Simulation summary

transition-state theory on HSE06-D3(BJ)//r2SCAN+rVV10 gives the reaction [C11H19O2]* + HfCp(NMe2)3 → NMe2* + [C11H19O2]Hf(C5H5)(NMe2)2* (HfCp(NMe2)3 = (cyclopentadienyl)tris(dimethylamido)hafnium) at a full inhibitor layer of 2,2,6,6-tetramethyl-3,5-heptanedione (enol) (bound by Hthd + OH* → C11H19O2* + H2O; 1.4 per nm²), less one molecule per cell, on amorphous SiO<sub>2</sub> surface with an OH density of 4.1 nm⁻² (1.45 nm² cell, gas at 10 Pa) (remark: not checked against measurements; an unconfirmed saddle; one patch of a glass that a learned potential made; the slab has a lower form; with estimated vibrations) a log10[k(250 °C)/s⁻¹] for the adsorbed precursor state reacting of -21.5.
transition-state theory on HSE06-D3(BJ)//r2SCAN+rVV10 predicts that the reaction [C2H5S]* + HfCl4 → Cl* + [C2H5S]HfCl3 at a full inhibitor layer of ethanethiol (bound by EtSH + OH* → C2H5S* + H2O; 3.3 per nm²) on amorphous HfO2 with 6.7 OH per nm² (1.19 nm² cell, gas at 10 Pa) (remark: not checked against measurements; from a constrained structure, not a true saddle; one patch of a glass that a learned potential made; the constraint may raise the top; the products lie above the transition state; with estimated vibrations) has a log10[k(250 °C)/s⁻¹] for the adsorbed precursor state reacting of 4.0.
transition-state theory on rev-vdW-DF2//r2SCAN+rVV10 gives the reaction [C5H7O2]* + Ru(chd)(CO)3 → [C5H7O2]Ru(chd)(CO)2* + CO (Ru(chd)(CO)3 = tricarbonyl(1,3-cyclohexadiene)ruthenium) at a full inhibitor layer of acetylacetone (enol) (bound by Hacac → C5H7O2* + ½ H2; 3.4 per nm²), less one molecule per cell, on TiN(100) (clean surface) (1.78 nm² cell, gas at 10 Pa) (remark: not checked against measurements; from a constrained structure, not a true saddle; its electronic state is in doubt; with estimated vibrations) a log10[k(250 °C)/s⁻¹] for the adsorbed precursor state reacting of -11.8.
transition-state theory on rev-vdW-DF2//r2SCAN+rVV10 predicts that the reaction [C4H9S]* + MoCp2H2 → H* + [C4H9S]MoH(C5H5)2 (MoCp2H2 = bis(cyclopentadienyl)dihydridomolybdenum) at a full inhibitor layer of butanethiol (bound by BuSH → C4H9S* + ½ H2; 5.9 per nm²) on bare molybdenum(110) (1.54 nm² cell, gas at 10 Pa) (remark: not checked against measurements; a higher saddle may lie on the way; from a constrained structure, not a true saddle; other bonds change too; the top may be a constrained point on the way into the layer; with estimated vibrations) has a log10[k(250 °C)/s⁻¹] for the adsorbed precursor state reacting of -37.8.
transition-state theory on optB88-vdW//r2SCAN+rVV10 gives the reaction Ru(C6H6)(chd) → Ru(C6H6)* + chd (with further changes of bonds; Ru(C6H6)(chd) = (benzene)(1,3-cyclohexadiene)ruthenium) on amorphous Al<sub>2</sub>O<sub>3</sub> surface with an OH density of 7.2 nm⁻² (1.11 nm² cell, gas at 10 Pa) (remark: r2SCAN+rVV10 missed its lab check on sticking probabilities; a lower path may exist; crowded by its periodic images; includes a surface proton's move; one patch of a glass that a learned potential made; other bonds change too; the slab has a lower form; with estimated vibrations) a log10[k(250 °C)/s⁻¹] for the adsorbed precursor state reacting of -7.5.
transition-state theory on rev-vdW-DF2//r2SCAN+rVV10 predicts that the reaction SiMe3(NHSiMe3) → SiMe3* + NHSiMe3* (SiMe3(NHSiMe3) = hexamethyldisilazane) on bare ruthenium(0001) (1.01 nm² cell, gas at 10 Pa) (remark: this method missed its lab check on sticking probabilities; from a constrained structure, not a true saddle; with estimated vibrations) has a log10[k(250 °C)/s⁻¹] for the adsorbed precursor state reacting of 7.9.
transition-state theory on rev-vdW-DF2//r2SCAN+rVV10 gives the reaction HfCp2Cl2 → Hf(C5H5)2Cl* + Cl* (HfCp2Cl2 = dichlorobis(cyclopentadienyl)hafnium) at a full inhibitor layer of (dimethylamino)trimethylsilane (bound by SiMe3(NMe2) → SiC5H14N* + ½ H2; 2.0 per nm²) on bare tungsten(110) (1.48 nm² cell, gas at 10 Pa) (remark: not checked against measurements; its electronic state is in doubt; the inhibitors move aside, over an unknown barrier; with estimated vibrations) a log10[k(250 °C)/s⁻¹] for the adsorbed precursor state reacting of 1.3.
transition-state theory on rev-vdW-DF2//r2SCAN+rVV10 gives the reaction RuO4 → RuO4* (between the inhibitors) at a full inhibitor layer of butylamine (bound by BuNH2 → C4H10N* + ½ H2; 6.1 per nm²) on bare copper(111) (1.48 nm² cell, gas at 10 Pa) (remark: not checked against measurements; from a constrained structure, not a true saddle; the adsorbed precursor is ionized, so this holds only at about one per cell; the top may be a constrained point on the way into the layer; with estimated vibrations) a log10[k(250 °C)/s⁻¹] for the adsorbed precursor state reacting of -5.5.
transition-state theory on HSE06-D3(BJ)//r2SCAN+rVV10 gives the reaction Hf(NO3)4 → Hf(NO3)3* + NO3* on amorphous TiO<sub>2</sub> surface with an OH density of 4.1 nm⁻² (1.46 nm² cell, gas at 10 Pa) (remark: r2SCAN+rVV10 missed its lab check on sticking probabilities; a lower path may exist; one patch of a glass that a learned potential made) a log10[k(250 °C)/s⁻¹] for the adsorbed precursor state reacting of 4.7.
transition-state theory on HSE06-D3(BJ)//r2SCAN+rVV10 gives the reaction NH2* + toluidine → C7H8N* + NH3 (toluidine = p-toluidine) on amorphous Si<sub>3</sub>N<sub>4</sub> with surface densities of 4.3 NH<sub>2</sub> and 4.3 NH per nm² (1.16 nm² cell, gas at 10 Pa) (remark: r2SCAN+rVV10 missed its lab check on sticking probabilities; crowded by its periodic images; its edge-sharing tetrahedra may be unusually reactive; one patch of a glass that a learned potential made; the slab has a lower form; with estimated vibrations) a log10[k(250 °C)/s⁻¹] for the adsorbed precursor state reacting of -5.2.
transition-state theory on HSE06-D3(BJ)//r2SCAN+rVV10 gives the reaction O-H* + Ru(chd)(CO)3 → O-Ru(CO)3(chd·H)* (Ru(chd)(CO)3 = tricarbonyl(1,3-cyclohexadiene)ruthenium) on hydroxylated m-ZrO<sub>2</sub>(-111) with 4.5 bridging OH/nm² (1.33 nm² cell, gas at 10 Pa) (remark: r2SCAN+rVV10 missed its lab check on sticking probabilities; a lower path may exist; with estimated vibrations) a log10[k(250 °C)/s⁻¹] for the adsorbed precursor state reacting of -9.4.